Relaxed structures from a DFT study of the reaction As2(g) → As2* (adsorption of a growth species) on clean GaP(110)

They can include metastable forms, forms that only their symmetry keeps from distorting, and reference structures, such as a clean host or a free molecule. Many lattices were held, and may come from another functional. Learned potentials proposed many of the starting structures, and made any amorphous part.

A slab (2 As, 30 Ga, 12 H and 30 P atoms), relaxed in r2SCAN+rVV10 with the first 24 atoms held:
74
Lattice="11.5332 0 0 0 10.8736 0 0 0 25" pbc="T T F"
H 1.922 3.625 6
H 5.767 3.625 6
H 9.611 3.625 6
H 1.922 9.062 6
H 5.767 9.062 6
H 9.611 9.062 6
H 0 0.534 6.114
H 3.844 0.534 6.114
H 7.689 0.534 6.114
H 0 5.97 6.114
H 3.844 5.97 6.114
H 7.689 5.97 6.114
P 0 1.359 7.282
P 3.844 1.359 7.282
P 7.689 1.359 7.282
Ga 1.922 2.718 7.282
Ga 5.767 2.718 7.282
Ga 9.611 2.718 7.282
P 0 6.796 7.282
P 3.844 6.796 7.282
P 7.689 6.796 7.282
Ga 1.922 8.155 7.282
Ga 5.767 8.155 7.282
Ga 9.611 8.155 7.282
Ga 3.853 10.805 9.147
P 1.916 4.014 9.214
P 5.768 4.01 9.238
P 9.61 4.013 9.215
Ga 3.841 5.364 9.181
Ga 7.687 5.367 9.181
Ga 11.532 5.364 9.166
P 5.768 9.44 9.209
P 9.614 9.442 9.226
P 1.922 9.453 9.22
Ga 7.687 10.809 9.171
Ga 11.529 10.816 9.184
P 3.842 1.342 11.039
P 7.687 1.309 11.102
P 11.523 1.311 11.133
Ga 1.913 2.681 11.133
Ga 9.599 2.686 11.14
P 0.018 6.663 11.124
P 3.827 6.677 11.138
P 7.698 6.684 11.139
Ga 1.911 8.05 11.095
Ga 5.763 8.011 11.065
Ga 9.632 8.03 11.099
Ga 5.776 2.702 11.2
Ga 3.838 10.742 12.832
P 5.727 9.404 12.906
Ga 7.665 10.67 12.911
P 1.895 9.432 13.007
P 9.628 9.409 13.003
P 1.975 3.984 13.128
P 9.579 4.101 13.075
Ga 11.519 10.798 13.062
P 5.766 4.086 13.161
Ga 0.025 5.374 13.15
Ga 3.866 5.477 13.225
Ga 7.625 5.538 13.255
Ga 9.763 2.341 14.539
Ga 1.88 2.171 14.61
Ga 1.886 7.723 14.596
Ga 9.555 7.735 14.618
P 3.95 1.065 14.84
P 7.746 1.217 14.756
Ga 5.807 2.482 14.848
Ga 5.612 8.289 14.952
P 11.522 1.039 15.208
P 11.492 6.59 15.179
P 3.838 6.718 15.226
P 7.548 6.832 15.257
As 4.833 10.422 16.466
As 6.668 1.155 16.872

A slab (2 As, 30 Ga, 12 H and 30 P atoms), relaxed in r2SCAN+rVV10 with the first 24 atoms held:
74
Lattice="11.5332 0 0 0 10.8736 0 0 0 25" pbc="T T F"
H 1.922 3.625 6
H 5.767 3.625 6
H 9.611 3.625 6
H 1.922 9.062 6
H 5.767 9.062 6
H 9.611 9.062 6
H 0 0.534 6.114
H 3.844 0.534 6.114
H 7.689 0.534 6.114
H 0 5.97 6.114
H 3.844 5.97 6.114
H 7.689 5.97 6.114
P 0 1.359 7.282
P 3.844 1.359 7.282
P 7.689 1.359 7.282
Ga 1.922 2.718 7.282
Ga 5.767 2.718 7.282
Ga 9.611 2.718 7.282
P 0 6.796 7.282
P 3.844 6.796 7.282
P 7.689 6.796 7.282
Ga 1.922 8.155 7.282
Ga 5.767 8.155 7.282
Ga 9.611 8.155 7.282
P 1.921 4.01 9.223
P 5.768 4.005 9.219
P 9.61 4.012 9.219
Ga 3.848 5.363 9.164
Ga 7.686 5.369 9.176
Ga 11.531 5.369 9.178
P 9.612 9.447 9.219
P 1.919 9.453 9.211
P 5.768 9.454 9.213
Ga 3.844 10.812 9.179
Ga 7.694 10.813 9.182
Ga 11.529 10.812 9.178
P 3.849 1.274 11.123
P 7.696 1.277 11.126
P 11.528 1.278 11.123
Ga 1.922 2.637 11.121
Ga 5.774 2.638 11.123
Ga 9.611 2.652 11.122
P 3.841 6.726 11.095
P 7.691 6.71 11.124
P 11.526 6.707 11.13
Ga 1.908 8.077 11.097
Ga 5.776 8.081 11.102
Ga 9.606 8.087 11.122
P 5.78 3.978 13.04
Ga 3.868 5.297 12.978
P 1.922 9.478 13.002
P 5.779 9.486 13.013
P 9.59 9.47 13.047
P 1.919 3.996 13.07
P 9.608 4.018 13.063
Ga 0.003 5.367 13.108
Ga 7.672 5.365 13.095
Ga 11.516 10.828 13.108
Ga 3.853 10.853 13.128
Ga 7.681 0.017 13.155
Ga 1.813 7.777 14.531
Ga 5.932 7.781 14.538
Ga 1.927 2.227 14.6
Ga 9.569 2.259 14.596
Ga 9.626 7.725 14.565
Ga 5.713 2.57 14.924
P 3.873 6.708 14.918
P 3.843 1.102 15.161
P 11.508 1.125 15.16
P 7.631 1.187 15.187
P 7.73 6.541 15.188
P 11.531 6.557 15.19
As 5.103 3.699 17.041
As 3.849 5.542 16.985

A slab (2 As, 30 Ga, 12 H and 30 P atoms), relaxed in r2SCAN+rVV10 with the first 24 atoms held:
74
Lattice="11.5332 0 0 0 10.8736 0 0 0 25" pbc="T T F"
H 1.922 3.625 6
H 5.767 3.625 6
H 9.611 3.625 6
H 1.922 9.062 6
H 5.767 9.062 6
H 9.611 9.062 6
H 0 0.534 6.114
H 3.844 0.534 6.114
H 7.689 0.534 6.114
H 0 5.97 6.114
H 3.844 5.97 6.114
H 7.689 5.97 6.114
P 0 1.359 7.282
P 3.844 1.359 7.282
P 7.689 1.359 7.282
Ga 1.922 2.718 7.282
Ga 5.767 2.718 7.282
Ga 9.611 2.718 7.282
P 0 6.796 7.282
P 3.844 6.796 7.282
P 7.689 6.796 7.282
Ga 1.922 8.155 7.282
Ga 5.767 8.155 7.282
Ga 9.611 8.155 7.282
P 1.924 4.01 9.223
P 5.768 4.013 9.22
P 9.61 4.006 9.219
Ga 3.847 5.37 9.18
Ga 7.692 5.37 9.177
Ga 11.53 5.364 9.166
P 5.766 9.448 9.219
P 1.926 9.453 9.213
P 9.609 9.454 9.214
Ga 0.001 10.812 9.18
Ga 3.848 10.814 9.18
Ga 7.685 10.814 9.183
P 3.849 1.28 11.125
P 7.684 1.277 11.127
P 11.529 1.273 11.126
Ga 1.921 2.638 11.124
Ga 9.605 2.641 11.124
Ga 5.769 2.654 11.125
P 0.005 6.729 11.096
P 3.854 6.708 11.133
P 7.688 6.713 11.125
Ga 1.939 8.078 11.101
Ga 5.773 8.09 11.124
Ga 9.603 8.083 11.105
P 9.601 3.984 13.04
Ga 11.512 5.303 12.983
P 1.925 9.475 13.011
P 5.788 9.474 13.048
P 9.603 9.483 13.019
P 1.926 3.998 13.072
P 5.772 4.022 13.065
Ga 3.842 5.369 13.113
Ga 7.708 5.372 13.097
Ga 3.861 10.831 13.112
Ga 11.528 10.854 13.134
Ga 7.701 0.016 13.158
Ga 2.035 7.776 14.548
Ga 1.919 2.231 14.606
Ga 5.816 2.26 14.596
Ga 5.755 7.732 14.569
Ga 9.454 7.781 14.552
Ga 9.669 2.576 14.925
P 11.511 6.703 14.932
P 0.003 1.106 15.167
P 3.875 1.132 15.163
P 7.754 1.189 15.186
P 7.649 6.546 15.192
P 3.854 6.559 15.197
As 11.508 5.545 17.005
As 10.245 3.708 17.052

A slab (2 As, 30 Ga, 12 H and 30 P atoms), relaxed in r2SCAN+rVV10 with the first 24 atoms held:
74
Lattice="11.5332 0 0 0 10.8736 0 0 0 25" pbc="T T F"
H 1.922 3.625 6
H 5.767 3.625 6
H 9.611 3.625 6
H 1.922 9.062 6
H 5.767 9.062 6
H 9.611 9.062 6
H 0 0.534 6.114
H 3.844 0.534 6.114
H 7.689 0.534 6.114
H 0 5.97 6.114
H 3.844 5.97 6.114
H 7.689 5.97 6.114
P 0 1.359 7.282
P 3.844 1.359 7.282
P 7.689 1.359 7.282
Ga 1.922 2.718 7.282
Ga 5.767 2.718 7.282
Ga 9.611 2.718 7.282
P 0 6.796 7.282
P 3.844 6.796 7.282
P 7.689 6.796 7.282
Ga 1.922 8.155 7.282
Ga 5.767 8.155 7.282
Ga 9.611 8.155 7.282
P 1.92 4.014 9.212
P 5.769 4.004 9.21
P 9.61 4.004 9.231
Ga 3.85 5.365 9.159
Ga 7.686 5.373 9.182
Ga 11.528 5.374 9.182
P 9.613 9.449 9.217
P 1.918 9.452 9.219
P 5.772 9.459 9.219
Ga 3.842 10.806 9.181
Ga 7.697 10.811 9.184
Ga 11.531 10.81 9.177
P 0.009 1.241 11.139
P 7.703 1.248 11.148
P 3.84 1.266 11.131
Ga 1.915 2.622 11.091
Ga 5.791 2.604 11.086
Ga 9.621 2.625 11.132
P 7.686 6.738 11.125
P 11.52 6.734 11.127
P 3.85 6.759 11.068
Ga 1.912 8.09 11.119
Ga 5.774 8.132 11.142
Ga 9.594 8.117 11.139
P 5.798 3.997 12.937
Ga 3.889 5.312 12.908
P 1.942 4.003 12.977
P 9.632 4.011 13.05
Ga 0.02 5.363 13.071
Ga 7.699 5.366 13.07
P 1.921 9.389 13.112
P 5.726 9.516 13.109
P 9.566 9.488 13.086
Ga 3.749 0.007 13.16
Ga 7.646 0.055 13.239
Ga 11.524 10.804 13.153
Ga 9.63 2.287 14.629
Ga 1.889 7.6 14.624
Ga 5.903 7.721 14.556
Ga 9.647 7.71 14.563
Ga 1.854 2.494 14.734
Ga 5.729 2.737 14.901
P 3.969 6.464 14.995
P 0.026 1.13 15.161
P 3.993 1.144 15.241
P 7.642 1.326 15.246
P 7.75 6.525 15.168
P 11.517 6.478 15.193
As 4.729 4.629 16.481
As 3.082 2.896 16.76

A slab (2 As, 30 Ga, 12 H and 30 P atoms), relaxed in r2SCAN+rVV10 with the first 24 atoms held:
74
Lattice="11.5332 0 0 0 10.8736 0 0 0 25" pbc="T T F"
H 1.922 3.625 6
H 5.767 3.625 6
H 9.611 3.625 6
H 1.922 9.062 6
H 5.767 9.062 6
H 9.611 9.062 6
H 0 0.534 6.114
H 3.844 0.534 6.114
H 7.689 0.534 6.114
H 0 5.97 6.114
H 3.844 5.97 6.114
H 7.689 5.97 6.114
P 0 1.359 7.282
P 3.844 1.359 7.282
P 7.689 1.359 7.282
Ga 1.922 2.718 7.282
Ga 5.767 2.718 7.282
Ga 9.611 2.718 7.282
P 0 6.796 7.282
P 3.844 6.796 7.282
P 7.689 6.796 7.282
Ga 1.922 8.155 7.282
Ga 5.767 8.155 7.282
Ga 9.611 8.155 7.282
P 1.924 4.011 9.215
P 5.765 3.999 9.23
P 9.609 4.007 9.217
Ga 3.851 5.368 9.177
Ga 7.686 5.366 9.176
Ga 11.527 5.365 9.172
P 1.922 9.452 9.216
P 5.768 9.452 9.218
P 9.61 9.462 9.208
Ga 0.001 10.812 9.176
Ga 3.846 10.813 9.183
Ga 7.686 10.815 9.178
P 0.001 1.272 11.129
P 3.847 1.267 11.15
P 7.688 1.277 11.123
Ga 1.923 2.638 11.106
Ga 9.61 2.643 11.119
P 3.846 6.718 11.117
P 7.705 6.726 11.106
P 11.512 6.718 11.104
Ga 1.909 8.059 11.093
Ga 5.776 8.076 11.108
Ga 9.608 8.106 11.106
Ga 5.774 2.65 11.157
P 5.803 4.049 13.041
P 9.609 4.015 13.047
P 1.917 4.081 12.989
P 1.884 9.399 13.038
P 5.799 9.433 13.05
P 9.592 9.468 13.047
Ga 3.827 10.677 13.048
Ga 7.682 0 13.131
Ga 3.885 5.395 13.101
Ga 7.701 5.408 13.085
Ga 11.506 5.402 13.085
Ga 11.527 10.809 13.109
Ga 1.806 2.355 14.489
Ga 9.591 2.266 14.584
Ga 1.91 7.662 14.573
Ga 5.78 7.688 14.577
Ga 9.608 7.715 14.565
P 3.878 1.36 14.815
Ga 5.867 2.671 14.934
P 0 1.135 15.172
P 7.673 1.161 15.171
P 11.514 6.545 15.166
P 3.851 6.557 15.177
P 7.703 6.556 15.17
As 3.822 1.426 17.176
As 5.239 3.191 17.269

A slab (2 As, 30 Ga, 12 H and 30 P atoms), relaxed in r2SCAN+rVV10 with the first 24 atoms held:
74
Lattice="11.5332 0 0 0 10.8736 0 0 0 25" pbc="T T F"
H 1.922 3.625 6
H 5.767 3.625 6
H 9.611 3.625 6
H 1.922 9.062 6
H 5.767 9.062 6
H 9.611 9.062 6
H 0 0.534 6.114
H 3.844 0.534 6.114
H 7.689 0.534 6.114
H 0 5.97 6.114
H 3.844 5.97 6.114
H 7.689 5.97 6.114
P 0 1.359 7.282
P 3.844 1.359 7.282
P 7.689 1.359 7.282
Ga 1.922 2.718 7.282
Ga 5.767 2.718 7.282
Ga 9.611 2.718 7.282
P 0 6.796 7.282
P 3.844 6.796 7.282
P 7.689 6.796 7.282
Ga 1.922 8.155 7.282
Ga 5.767 8.155 7.282
Ga 9.611 8.155 7.282
P 1.921 4.012 9.215
P 5.767 4.007 9.218
P 9.613 3.999 9.229
Ga 3.85 5.367 9.174
Ga 7.691 5.365 9.176
Ga 11.527 5.368 9.178
P 1.923 9.452 9.217
P 5.766 9.464 9.208
P 9.611 9.454 9.216
Ga 0 10.813 9.184
Ga 3.843 10.813 9.178
Ga 7.691 10.815 9.178
P 3.842 1.273 11.13
P 7.689 1.278 11.123
Ga 1.92 2.639 11.108
Ga 5.768 2.644 11.12
P 3.864 6.722 11.104
P 7.672 6.729 11.103
P 11.531 6.721 11.117
Ga 1.934 8.062 11.096
Ga 5.769 8.11 11.107
Ga 9.601 8.078 11.106
P 11.529 1.266 11.15
Ga 9.602 2.65 11.155
P 5.763 4.019 13.045
P 1.924 4.085 12.987
P 9.57 4.052 13.036
P 1.959 9.4 13.042
P 9.575 9.434 13.049
P 5.783 9.47 13.049
Ga 0.016 10.676 13.048
Ga 7.693 0.002 13.132
Ga 3.866 5.406 13.086
Ga 7.672 5.412 13.081
Ga 11.486 5.397 13.098
Ga 3.849 10.812 13.112
Ga 2.039 2.358 14.484
Ga 5.785 2.273 14.584
Ga 1.924 7.662 14.575
Ga 5.762 7.717 14.566
Ga 9.59 7.687 14.574
P 11.498 1.365 14.805
Ga 9.508 2.676 14.929
P 3.844 1.14 15.172
P 7.702 1.166 15.171
P 3.856 6.549 15.167
P 7.667 6.557 15.168
P 11.518 6.555 15.177
As 0.046 1.462 17.163
As 10.154 3.222 17.251

A slab (2 As, 30 Ga, 12 H and 30 P atoms), relaxed in r2SCAN+rVV10 with the first 24 atoms held:
74
Lattice="11.5332 0 0 0 10.8736 0 0 0 25" pbc="T T F"
H 1.922 3.625 6
H 5.767 3.625 6
H 9.611 3.625 6
H 1.922 9.062 6
H 5.767 9.062 6
H 9.611 9.062 6
H 0 0.534 6.114
H 3.844 0.534 6.114
H 7.689 0.534 6.114
H 0 5.97 6.114
H 3.844 5.97 6.114
H 7.689 5.97 6.114
P 0 1.359 7.282
P 3.844 1.359 7.282
P 7.689 1.359 7.282
Ga 1.922 2.718 7.282
Ga 5.767 2.718 7.282
Ga 9.611 2.718 7.282
P 0 6.796 7.282
P 3.844 6.796 7.282
P 7.689 6.796 7.282
Ga 1.922 8.155 7.282
Ga 5.767 8.155 7.282
Ga 9.611 8.155 7.282
P 1.923 4.015 9.218
P 5.767 4.015 9.219
P 9.611 4.011 9.215
Ga 3.845 5.374 9.179
Ga 7.691 5.372 9.176
Ga 11.532 5.371 9.176
P 1.924 9.448 9.217
P 5.766 9.449 9.217
P 9.611 9.45 9.216
Ga 0.001 10.809 9.178
Ga 3.845 10.811 9.179
Ga 7.688 10.81 9.178
P 0.001 1.282 11.116
P 3.845 1.282 11.121
P 7.689 1.283 11.117
Ga 1.922 2.648 11.117
Ga 5.768 2.648 11.118
Ga 9.611 2.647 11.115
P 0.001 6.714 11.121
P 3.846 6.708 11.131
P 7.689 6.713 11.122
Ga 1.924 8.08 11.113
Ga 5.767 8.081 11.114
Ga 9.611 8.085 11.114
P 9.612 3.993 13.033
P 1.917 9.474 13.028
P 5.772 9.475 13.03
P 9.61 9.482 13.027
P 1.918 4.012 13.057
P 5.772 4.013 13.058
Ga 3.845 5.37 13.113
Ga 7.707 5.365 13.09
Ga 11.516 5.365 13.086
Ga 3.845 10.826 13.1
Ga 7.695 10.854 13.11
Ga 11.527 10.85 13.106
Ga 1.945 7.729 14.542
Ga 5.744 7.729 14.542
Ga 9.605 7.731 14.538
Ga 1.918 2.254 14.58
Ga 5.77 2.257 14.582
Ga 9.615 2.468 14.82
P 0.002 6.6 15.124
P 7.681 6.597 15.13
P 3.845 1.121 15.165
P 7.694 1.129 15.171
P 11.529 1.121 15.165
P 3.844 6.577 15.166
As 10.726 3.987 16.845
As 8.572 3.965 16.893

A slab (2 As, 30 Ga, 12 H and 30 P atoms), relaxed in r2SCAN+rVV10 with the first 24 atoms held:
74
Lattice="11.5332 0 0 0 10.8736 0 0 0 25" pbc="T T F"
H 1.922 3.625 6
H 5.767 3.625 6
H 9.611 3.625 6
H 1.922 9.062 6
H 5.767 9.062 6
H 9.611 9.062 6
H 0 0.534 6.114
H 3.844 0.534 6.114
H 7.689 0.534 6.114
H 0 5.97 6.114
H 3.844 5.97 6.114
H 7.689 5.97 6.114
P 0 1.359 7.282
P 3.844 1.359 7.282
P 7.689 1.359 7.282
Ga 1.922 2.718 7.282
Ga 5.767 2.718 7.282
Ga 9.611 2.718 7.282
P 0 6.796 7.282
P 3.844 6.796 7.282
P 7.689 6.796 7.282
Ga 1.922 8.155 7.282
Ga 5.767 8.155 7.282
Ga 9.611 8.155 7.282
Ga 7.688 10.799 9.147
P 1.928 4.004 9.223
P 5.766 4.011 9.222
P 9.615 4.017 9.216
Ga 0.011 5.365 9.172
Ga 3.844 5.371 9.178
Ga 7.688 5.371 9.181
P 5.762 9.447 9.221
P 9.614 9.446 9.216
P 1.924 9.451 9.22
Ga 0.003 10.812 9.182
Ga 3.844 10.817 9.19
P 0.005 1.283 11.129
P 7.694 1.324 11.051
Ga 1.924 2.656 11.141
Ga 5.74 2.665 11.14
Ga 9.638 2.668 11.127
P 0.024 6.693 11.12
P 3.831 6.701 11.133
P 7.685 6.705 11.135
Ga 9.636 8.035 11.083
Ga 1.927 8.094 11.125
Ga 5.751 8.063 11.11
P 3.842 1.279 11.15
Ga 7.775 10.664 12.792
P 9.69 9.403 13.004
P 5.764 9.467 13.028
P 1.908 4.013 13.084
P 5.759 4.017 13.067
P 9.6 4.009 13.056
Ga 3.839 5.385 13.133
Ga 7.688 5.385 13.134
Ga 11.521 5.384 13.12
P 1.935 9.479 13.053
Ga 0.013 10.857 13.126
Ga 3.847 10.871 13.175
Ga 1.831 2.269 14.632
Ga 1.918 7.726 14.571
Ga 5.78 7.733 14.575
Ga 9.61 7.72 14.597
Ga 5.614 2.389 14.742
P 7.444 0.942 14.844
Ga 9.632 2.458 14.823
P 11.463 1.082 15.218
P 0.002 6.578 15.176
P 3.85 6.603 15.171
P 7.688 6.588 15.187
P 3.741 1.132 15.268
As 7.805 2.638 16.467
As 7.723 0.208 16.921
